[r²SCAN] BeAl2SiAs4 (space group Pc): ΔEf = -0.44 eV atom⁻¹
[HSE] H3NaO4Ti (space group No. 148): ΔEf = -1.87 eV atom⁻¹
[r²SCAN] TiAu intermetallic (space group No. 63): ΔEf = -0.39 eV atom⁻¹
[r²SCAN] yttrium hafnium molybdenum oxide (Y2Hf2Mo7O28) (space group No. 15): ΔEf = -2.63 eV atom⁻¹